Computed values

With r2SCAN+U, we obtain for tetragonal V6Mg5O10F2 (P4/mmm) a B_0 of 158 GPa.
With r²SCAN, we obtain for tetragonal Al6Be6C3Se5S4 (P-4m2) a B_0 of 101 GPa.
With r²SCAN, we obtain for rhombohedral Mo2NbKSi6N12 (R32) a B_0 of 112 GPa.
With r²SCAN, we obtain for Zr5S8 (R-3m) a B_0 of 75 GPa.